β-Si3N4(0001) with 6.0 NH2 and 6.0 NH per nm², C atom (bonded to 3 H and B; one of 3 alike) of intact adsorbed BMe3, coverage 0.67 per nm² | HSE06 ΔSCF on r²SCAN+rVV10 geometries (remark: not checked against measurements) | core-level C 1s binding-energy shift (relative to C bonded to 3 H and B in gaseous BMe3) -2.87 eV
SiO₂/4H-SiC(11̄00) stack, C atom (bonded to 3 Si at 1.79 Å; 0.0 Å from the defect's centre; 1.2 Å into the 4H-SiC from the interface) at a C dangling bond (backed by three Si) (charge -1; 1.2 Å into the 4H-SiC from the interface) in a stack | PBEsol ΔSCF on HSE06 geometries (remark: atoms' shifts narrowly missed their lab check; one small model of the interface) | core-level C 1s binding-energy shift (relative to the mean line inside the 4H-SiC without the defect) -1.99 eV | initial-state part of the C 1s shift (relative to the mean line inside the 4H-SiC without the defect) -1.93 eV | final-state (screening) part of the C 1s shift (relative to the mean line inside the 4H-SiC without the defect) -0.06 eV
CoSi₂(111) (bare, Si-Co-Si termination), C atom (bonded to F, and to 3 Si of the surface) of intact adsorbed CF, at a coverage of 0.91/nm² | r²SCAN ΔSCF on r²SCAN+rVV10 geometries (remark: not checked against measurements; at best metastable, as a reacted form is lower; a bond of the surface opens) | core-level C 1s binding-energy shift (relative to C bonded to 4 H in gaseous CH4, after adding the adsorbate-free surface's work function) -0.97 eV | initial-state part of the C 1s shift (relative to C bonded to 4 H in gaseous CH4, after adding the adsorbate-free surface's work function) 3.89 eV | final-state (screening) part of the C 1s shift (relative to C bonded to 4 H in gaseous CH4, after adding the adsorbate-free surface's work function) -4.86 eV
hydroxyl-covered (0001) face of alpha-Al₂O₃ bearing 15.3 bridged OH groups per square nanometre, C atom (bonded to 3 H and Al; one of 2 alike) of intact adsorbed AlMe2F, at a coverage of 0.73/nm² | r²SCAN ΔSCF on r²SCAN+rVV10 geometries (remark: not checked against measurements) | core-level C 1s binding-energy shift (relative to C bonded to 3 H and Al in gaseous AlMe2F) -2.29 eV | initial-state part of the C 1s shift (relative to C bonded to 3 H and Al in gaseous AlMe2F) -1.35 eV | final-state (screening) part of the C 1s shift (relative to C bonded to 3 H and Al in gaseous AlMe2F) -0.94 eV